Formula; Symmetry; Theory; Remark; net magnetic moment μ [μB/atom]
CaMgMn2O4; No. 31; r2SCAN meta-GGA; -; 0.0
Ra2ThAu6; No. 191; r2SCAN meta-GGA; -; 0.0
SrHfV2O8; No. 14; r2SCAN+U; -; 0.0
iron monostannide; No. 123; r2SCAN meta-GGA; -; 0.0
Cu3Co2GaO6; No. 193; r2SCAN+U; -; 0.0
Mg2Ga; No. 62; r2SCAN meta-GGA; -; 0.0
TlH2PO4; P-1; r2SCAN+rVV10; -; 0.0
CdGa4As4S; R3m; r2SCAN meta-GGA; -; 0.0
orthorhombic cadmium tin nitride; -; r2SCAN+rVV10; -; 0.0
Mg4CuAg3Sb4; No. 120; r2SCAN meta-GGA; -; 0.0
hafnium silicon telluride; No. 129; r2SCAN+D4; -; 0.0
Gd2Fe3Ni7; Cmmm; r2SCAN meta-GGA; -; 0.3
Cu2MgTe2; P-3m1; r2SCAN+rVV10; -; 0.0
Ti2CuZn; Fm-3m; r2SCAN meta-GGA; -; 0.4
Sc3AsSe3; Pm-3m; r2SCAN meta-GGA; -; 0.0
actinium sesquioxide; No. 62; r2SCAN meta-GGA; -; 0.0
Co2Ni2Pt; No. 139; r2SCAN meta-GGA; -; 1.1
Co3Mn7O11; P21; r2SCAN+U; the magnetic order is undecided; 0.1
Ba2HgTeO6; No. 225; r2SCAN+rVV10; -; 0.0
Pt2Ga2Al; No. 156; r2SCAN meta-GGA; -; 0.0
Ca2ZrN2; P-3m1; r2SCAN meta-GGA; -; 0.0
NdThSbS; No. 160; r2SCAN meta-GGA; 4f moments left out; 0.0
K2Ge2TaNbO10; No. 7; r2SCAN meta-GGA; -; 0.0
ScNb3Se6; No. 182; r2SCAN+rVV10; -; 0.0